{"formula": "4H-SiC", "case": "(Si(C) + Oᵢ) complex, 4H structure, charge state +2, defect point group C1", "xc": "PBEsol at r²SCAN's lattice", "mean distance from O to 3 Si neighbours (for the defect's O) [Å]": 1.746, "bond length Si-O (the 2nd shortest at the defect) [Å]": 1.769}
{"formula": "single Cs atom on freestanding pristine monolayer 1T-ZrS₂", "case": "relaxed adsorbed position, 48 atoms per periodic cell of the sheet", "xc": "HSE06+rVV10 on r²SCAN+rVV10 geometries", "remark": "the spin state depends on the k-mesh", "highest filled level relative to the vacuum (on the atom's side) [eV]": -3.97, "lowest empty level relative to the vacuum (on the atom's side) [eV]": -3.72}
{"formula": "Si", "sg": "No. 227", "case": "ordered alloy with tin at a site fraction x = 1/16 on the silicon sublattice, electrically neutral F-43m cell of Si₁₅Sn, shear loading along [11-2] on (111), fully relaxed apart from the imposed shear", "xc": "r2SCAN", "volume change (at 1.4% shear strain) [%]": 0.0, "volume change (at 3.5% shear strain) [%]": 0.0, "volume change (at 7% shear strain) [%]": -0.1, "volume change (at 10.5% shear strain) [%]": -0.3, "volume change (at 14% shear strain) [%]": -0.6, "volume change (at 17.5% shear strain) [%]": -1.1}
{"formula": "cubic antiperovskite La₃AlN", "case": "at the r2SCAN equilibrium geometry", "xc": "r²SCAN + spin-orbit coupling", "remark": "without dispersion, so weakly bound layers or chains may lie too far apart", "ballistic conductance per area (across the (001) plane) [×10¹⁵ S/m²]": 0.313, "ballistic conductance per area (across the (110) plane) [×10¹⁵ S/m²]": 0.327, "ballistic conductance per area (across the (111) plane) [×10¹⁵ S/m²]": 0.336}
{"formula": "gas-phase protolysis Si(CH3)3(N(CH3)2) + HCOOH → Si(CH3)3(OCHO) + HN(CH3)2", "xc": "ωB97X-D3(BJ)", "Si-O distance (new bond in the first product) [Å]": 1.72, "Si-O Mayer bond order (new bond in the first product)": 0.98, "Hirshfeld charge on the Si in the first product [e]": 0.45, "H-N distance (new bond in the second product) [Å]": 1.01, "H-N Mayer bond order (new bond in the second product)": 0.98}
{"formula": "amorphous InGaZnO4 of low density (5.53 g/cm³)", "case": "Ga atom (neighbours O at 1.83, 1.85 and 1.87 Å; H at 1.63 Å; nearest metal Ga at 3.10 Å; 1.63 Å from the defect) at an O vacancy holding one H (charge +1; as H on metal; the missing O was bonded to 1 Ga and 2 Zn; nearest metals Ga at 1.7 Å, Zn at 1.8 Å, Zn at 2.4 Å, Zn at 3.3 Å and Zn at 3.4 Å)", "xc": "r2SCAN", "remark": "not checked against measurements; a learned potential made the glass; without the cell's charged background, about 0.2 eV higher per unit of positive charge; with the core hole its sign may differ", "initial-state Ga 1s binding-energy shift (relative to its element's mean in the defect-free film) [eV]": 0.64, "initial-state Ga 1s binding-energy shift (relative to the same atom without the defect) [eV]": 0.62}
{"formula": "gas-phase dissociative electron attachment e⁻ + Li(Me-amd) → Li + Me-amd⁻", "case": "Me-amd: N,N'-dimethylacetamidinato", "xc": "PBE0-D3(BJ)//ωB97X-D3(BJ)", "remark": "not checked against measurements", "thermochemical threshold energy at 0 K [eV]": 1.99}
{"formula": "gas-phase reaction MoOF4 + Si(NH2)4 → MoO(NHSi(NH2)3)F3 + HF", "case": "second reactant: a molecular model of an amino group; surface modeled: silicon nitride", "xc": "ωB97M-V//ωB97X-D3(BJ)", "remark": "not checked against measurements; part of the path wasn't followed, so the barrier may be higher", "activation enthalpy at 298 K (from separated reactants, singlet path) [kJ/mol]": 18.4}
{"formula": "gas-phase reaction GeCl3(OEt) → GeHCl3 + MeCHO", "xc": "PBE0-D3(BJ)", "remark": "not checked against measurements", "reaction enthalpy at 298 K [kJ/mol]": 102.3, "reaction entropy at 298 K and 1 bar [J/(mol K)]": 168}
{"formula": "amorphous HfO₂ with 6.7 OH/nm²", "case": "reaction Hf(NMe2)4 → HfC8H24N4(H)* (in which the surface's O-H bond parts, with what it took from the surface in brackets; Hf(NMe2)4 = tetrakis(dimethylamido)hafnium) at a full inhibitor layer of trichloro(propyl)silane (bound by Si(nPr)Cl3 + H* → SiC3H7Cl2* + HCl; 2.5 per nm²), surface cell area 1.19 nm², p = 10 Pa", "xc": "transition-state theory on r²SCAN+rVV10", "remark": "not checked against measurements; one patch of a glass that a learned potential made; the product can fall back, so it assumes a further step that takes 1 s; with estimated vibrations", "log10 of the net rate per site in s⁻¹, ignoring competing reactions (150 °C)": -16.0, "log10 of the net rate per site in s⁻¹, ignoring competing reactions (250 °C)": -16.9, "log10 of the net rate per site in s⁻¹, ignoring competing reactions (350 °C)": -17.5}
{"formula": "bare Cu(111)", "case": "reaction C6H9* + H2 → hexyne + H* at a full inhibitor layer of 3-hexyne (bound by hexyne → C6H9* + ½ H2; 2.7 per nm²), 1.48 nm² cell, gas at 10 Pa", "xc": "transition-state theory on rev-vdW-DF2//r²SCAN+rVV10", "remark": "r2SCAN+rVV10 missed its lab check on layers' densities and losses", "Arrhenius activation energy of desorption of the gaseous product (250 °C) [eV]": 1.25, "log10 of the rate constant of desorption of the gaseous product in s⁻¹ (250 °C)": 7.1}
{"formula": "Al-terminated (100) surface of CsCl-type RuAl with one O adatom per supercell", "case": "surface cell area 142 Å²", "xc": "r²SCAN + Boltzmann transport", "remark": "this method missed its lab check on pure metals; a wider cell would probably scatter more", "diffuseness 1 - p of electron scattering (share of drift momentum lost, 0 if specular)": 0.171, "added resistivity times thickness per surface of a thick film [μΩ cm nm]": 1.43, "diffuse-scattering cross-section per defect [Å²]": 22.4, "rise in resistivity times thickness over the clean surface's, scaled to one defect per nm² [μΩ cm nm]": 1.87}
{"formula": "otherwise H-covered Si(001)-2×1, with its top layer of Ge", "case": "reaction SiHCl* → Si* + HCl(g) (elimination from an adsorbed fragment; the group's Cl leaves with one of its own H atoms) bridging the two atoms of one dimer (Ge and Ge), 2.36 nm² cell", "xc": "HSE06-D3(BJ)//r²SCAN+rVV10 with a ωB97M-V cluster correction", "remark": "not checked against measurements", "activation barrier [eV]": 2.78, "reverse barrier (from the adsorbed products) [eV]": 0.62}
{"formula": "reaction Rh(acac)(cod)* → Rh(CH3C(O)CHC(CH2)O)(cod)* + H* on Rh(111) precovered with 1.3 acac per nm²", "case": "1.57 nm² cell, acac: acetylacetonate, cod: 1,5-cyclooctadiene", "xc": "rev-vdW-DF2", "remark": "this method missed its lab check on clean surfaces' barriers; any barrier to entering the layer is left out", "energy of the transition state relative to the gas-phase reactant [eV]": -1.89}
{"formula": "amorphous Si₂₈B₆P₄O₇₅ (BPSG, 3 B : 2 P : 14 Si)", "case": "reaction B-O + H2 → B-H + H-O of one molecule with one B-O bond, at the saddle point for cleavage of one representative 1.35 Å bond between the attacked B, bound to 3 O, and the leaving O, bridging 1 B and 1 Si at 142°", "xc": "r²SCAN+rVV10", "remark": "the glass is a bond-switching model", "imaginary wavenumber with the rest of the glass held still [cm-1]": 1269, "distance from the attacked B to the leaving O [Å]": 1.59, "distance from the attacked B to the molecule's attacking H [Å]": 1.35, "distance from the molecule's attacking H to the transferred H [Å]": 1.06, "distance from the leaving O to the transferred H [Å]": 1.22}
{"formula": "gas-phase reaction Si(CH3)3(OCH(CH2N(CH3)2)(CH3)) → CH3N(CH3)CH2C(CH3)O + SiH(CH3)3", "xc": "r²SCAN+rVV10//PBE0-D3(BJ)", "remark": "the same calculation in ωB97M-V missed its lab check on main-group barriers", "activation enthalpy at 298 K (one step) [kJ/mol]": 271.0}
{"formula": "Nb", "sg": "No. 229", "case": "unsupported 2.97-nm-thick nanosheet with (111) faces, made, 31-layer slab at 300 K, current in the [10-1] direction", "xc": "PBEsol on rescaled r²SCAN geometries", "remark": "not checked against measurements; a slightly lower magnetic state may exist", "ballistic conductance per width (Fermi level shifted by -0.2 eV) [G₀/nm]": 35.6, "ballistic conductance per width (Fermi level shifted by -0.1 eV) [G₀/nm]": 30.9, "ballistic conductance per width (Fermi level shifted by +0.1 eV) [G₀/nm]": 27.0, "ballistic conductance per width (Fermi level shifted by +0.2 eV) [G₀/nm]": 26.9}
{"formula": "Ga-N bond breaking by HBr(aq) in GaN modeled as a Ga(OH)₂(H₂O)-NH₂ cluster", "case": "pathway with the new ligand coordinating to the metal first, 3 additional explicit waters, preformed etchant complex at 1 mol/L", "xc": "LC-ωPBE-D3(BJ)/SMD//B3LYP-D4", "remark": "this method missed its lab check; the change with temperature is unreliable; the metal has fewer neighbors than in many solids, so may react far more easily than its film; the metal may hold too few waters; ωB97M-V's barriers on metals are below measured ones", "log10 of the Eyring rate per bond in s⁻¹ (80 °C, 1 mol/L of preassociated etchant)": 6.4}
{"formula": "bare C54-phase TiSi₂(001)", "case": "reaction HfCp(NMe2)3 → Hf(C5H5)(NMe2)2* + NMe2* (HfCp(NMe2)3 = (cyclopentadienyl)tris(dimethylamido)hafnium), A = 1.57 nm² per cell", "xc": "r²SCAN+rVV10", "remark": "not checked against measurements; other bonds change too; the slab has a lower form", "reaction energy (from the separated reactants to the adsorbed products) [eV]": -2.70}
{"formula": "Al", "sg": "No. 225", "case": "Mn_Al + N_i defect complex, 108-site cell, d_pair = 3.43 Å, 2 host neighbors in common, CN(N–Al) = 4", "xc": "RPBE on rescaled r²SCAN geometries", "remark": "not checked against measurements; takes r2SCAN's k-mesh correction, which is too large for this functional; may not be converged with the k-mesh", "binding energy (positive if they attract) [eV]": -0.060}
{"formula": "the gas-phase dissociative ionization e⁻ + Me2O → CH2OMe⁺ + H + 2 e⁻", "case": "parent molecule: dimethyl ether", "xc": "B2GP-PLYP-D3(BJ)//ωB97X-D3(BJ)", "remark": "this method's mean absolute error is over its lab check's limit", "thermochemical threshold energy at 0 K [eV]": 10.93}
{"formula": "Ge–O bond breaking by HCl(aq) in the oxide of SiGe modeled as a Ge(OH)₂F-OSiH₃ cluster", "case": "3 additional explicit water molecules, 1 M preassociated etchant, associative pathway", "xc": "r²SCAN-D4/SMD//B3LYP-D4", "remark": "this method missed its lab check", "Gibbs energy barrier at 25 °C (largest rise from the reactants or any minimum reached first) [kJ/mol]": 31.2, "log10 of the Eyring rate per bond in s⁻¹ (25 °C, 1 mol/L of preassociated etchant)": 7.3}
{"formula": "amorphous SiO₂ with 4.1 OH/nm²", "case": "reaction O-[C3H9Si]* + AlMe3 → O-AlMe2* + [C3H9Si]Me (AlMe3 = trimethylaluminium) at a full inhibitor layer of (dimethylamino)trimethylsilane (bound by SiMe3(NMe2) + H* → SiC3H9* + C2H7N; 2.8 per nm²), A = 1.45 nm² per cell", "xc": "r²SCAN+rVV10", "remark": "one patch of a glass that a learned potential made; the slab has a lower form", "Bader charge of the reacting O atom at the transition state [e]": -1.71, "Bader charge of the reacting Si atom at the transition state [e]": 2.87, "Bader charge of the reacting Al atom at the transition state [e]": 2.43, "Bader charge of the reacting C atom at the transition state [e]": -0.71}
{"formula": "gas-phase MoSF₂ fragmenting into MoF₂ and atomic sulfur", "xc": "ωB97M-V//ωB97X-D3(BJ)", "remark": "not checked against measurements", "bond dissociation energy at 0 K [eV]": 4.51}